DFT results

compound & space group & system & method & remark & result \\
\hline
Cu2InAlS4 & I-4 & Co substituting for Cu (site 1 of 2), 1 in 8 & PBE+U & - & total spin magnetic moment of the cell 1.999 μ_B; maximum local spin moment 1.861 μ_B \\
YScN2 & P3m1 & neutral N vacancy (site 1 of 6), 36-atom cell & GGA-PBEsol & doubtful & total spin magnetic moment of the cell 0.175 μ_B; maximum local spin moment 0.005 μ_B \\
2H-AgAlO2 & - & Hg_Al, biaxial ε∥ = +1% on (0001), 25% Hg & GGA-PBE & doubtful: the moment doesn't fit the electron count, so bands are partly filled on this k-mesh & total spin magnetic moment of the cell 0.777 μ_B; maximum local spin moment 0.298 μ_B \\
cubic MgO & No. 225 & neutral V_Mg, periodic cell with 32 atoms & LAK & - & total spin magnetic moment of the cell 2 μ_B; maximum local spin moment 0.184 μ_B \\
trigonal Al2GaN3 & No. 164 & neutral Al_N (next to 6 Al), periodic cell with 24 atoms & MS2 & doubtful: the moment doesn't fit the electron count, so bands are partly filled on this k-mesh & total spin magnetic moment of the cell 0.625 μ_B; maximum local spin moment 0.125 μ_B \\
monoclinic La5O9Y & No. 8 & N_O (site 1 of 9), on 1 of 18 sublattice sites & GGA-PBEsol & - & total spin magnetic moment of the cell 1 μ_B; maximum local spin moment 0.606 μ_B \\
monoclinic HfSSe & No. 10 & Nb_Hf (next to 4 S and 2 Se), (100) biaxial strain ε = -3% ({0001} in hexagonal indices), substitution fraction 1/8 & LDA & doubtful & total spin magnetic moment of the cell 0.255 μ_B; maximum local spin moment 0.063 μ_B \\
trigonal C2PbSi & No. 156 & Al_Si (site 2 of 3), on 1 of 9 sublattice sites & GGA-PBE & doubtful & total spin magnetic moment of the cell 0.000 μ_B; maximum local spin moment 0.000 μ_B \\
defect chalcopyrite In2Te4Zn & - & neutral V_In (site 1 of 2), periodic cell with 35 atoms & GGA-PBEsol & doubtful: the moment doesn't fit the electron count, so bands are partly filled on this k-mesh & total spin magnetic moment of the cell 0.716 μ_B; maximum local spin moment 0.048 μ_B \\
tetragonal Ag2O8ReTc & No. 82 & neutral V_Ag (site 1 of 2), periodic cell with 24 atoms & r²SCAN & - & total spin magnetic moment of the cell 1 μ_B; maximum local spin moment 0.225 μ_B \\
alpha-Si3N4 & P31c & Ga substituting for Si (site 1 of 2), 1 in 12 & LAK & doubtful: the moment doesn't fit the electron count, so bands are partly filled on this k-mesh & total spin magnetic moment of the cell 0.500 μ_B; maximum local spin moment 0.127 μ_B \\
cubic ordered Mg0.25Zn0.75O & No. 221 & neutral V_Zn, periodic cell with 32 atoms & GGA-PBE & - & total spin magnetic moment of the cell 1.902 μ_B; maximum local spin moment 0.123 μ_B \\
rhombohedral ordered Sc0.5In0.5N & No. 166 & Ti_In, +1.6% (0001) biaxial strain ({111} of the parent cubic lattice), 1 out of 7 replaced & GGA-PBEsol & doubtful & total spin magnetic moment of the cell 0.380 μ_B; maximum local spin moment 0.169 μ_B \\
trigonal Hf2S3Se3Ti & No. 156 & P_S (site 2 of 3), dopant: P, 16.7% & LDA & doubtful & total spin magnetic moment of the cell 0.109 μ_B; maximum local spin moment 0.035 μ_B \\
AsB & - & C_As in a sheet, on 1 of 16 sublattice sites & GGA-PBE & doubtful & total spin magnetic moment of the cell 0.000 μ_B; maximum local spin moment 0.000 μ_B \\
CrO3 & Ama2 & Cl substituting for O (site 2 of 3), 1 in 24 & PBE+D3(BJ) & - & total spin magnetic moment of the cell 1.003 μ_B; maximum local spin moment 0.887 μ_B \\
linzhiite (FeSi2) & - & neutral B_i, periodic cell with 24 atoms & GGA-PBEsol & doubtful & total spin magnetic moment of the cell 0.001 μ_B \\
trigonal As5O9Rb3 & No. 157 & neutral V_Rb, periodic cell with 34 atoms & TPSS & - & total spin magnetic moment of the cell 1 μ_B; maximum local spin moment 0.095 μ_B \\
HfZrS2Se2 & P3m1 & As substituting for S (next to 3 Zr), 1 in 8 & LDA & doubtful & total spin magnetic moment of the cell 0.312 μ_B; maximum local spin moment 0.057 μ_B \\
spinel MgRh2O4 & Fd-3m & Cu substituting for Mg, 1 in 8 & B3LYP & doubtful & total spin magnetic moment of the cell 1 μ_B \\
monoclinic Ge2N4Si & No. 9 & Ga_Ge (site 1 of 2), on 1 of 8 sublattice sites & LDA & - & total spin magnetic moment of the cell 1 μ_B; maximum local spin moment 0.139 μ_B \\
trigonal ordered In0.5Ga0.25Al0.25P & No. 156 & neutral V_P (next to 3 Al and 1 In), periodic cell with 32 atoms & GGA-PBEsol & doubtful: the moment doesn't fit the electron count, so bands are partly filled on this k-mesh & total spin magnetic moment of the cell 0.779 μ_B; maximum local spin moment 0.040 μ_B \\
monoclinic AlAs6B5 & No. 6 & neutral V_As (site 4 of 6), periodic cell with 24 atoms & r²SCAN & doubtful: the moment doesn't fit the electron count, so bands are partly filled on this k-mesh & total spin magnetic moment of the cell 0.567 μ_B; maximum local spin moment 0.062 μ_B \\
orthorhombic O8SiZr3 & No. 65 & Nb_Zr (site 2 of 2), on 1 of 6 sublattice sites & mBJ & - & total spin magnetic moment of the cell 1 μ_B; maximum local spin moment 0.902 μ_B \\